Simulation summary

* BiTeO4 (space group #5): r2SCAN max. polar LO freq. 741 cm-1
* silver copper gold fluoride (Ag2CuAuF6) (space group #2): r2SCAN and HSE06 max. polar LO freq. 550 cm-1
* K2PbP4O12 (space group #82): r2SCAN max. polar LO freq. 1314 cm-1
* TlCu(SO4)(OH) (space group #11): r2SCAN+rVV10 and HSE06 max. polar LO freq. 3665 cm-1
* orthorhombic perovskite NdTiO3: r2SCAN+U and HSE06 max. polar LO freq. 681 cm-1
* LuYO3 (space group P63/mmc): r2SCAN max. polar LO freq. 653 cm-1
* barium calcium tin selenide (Ba2CaSnSe4) (space group #10): r2SCAN and r2SCAN+rVV10 max. polar LO freq. 213 cm-1
* α-CaSiN2: r2SCAN max. polar LO freq. 1033 cm-1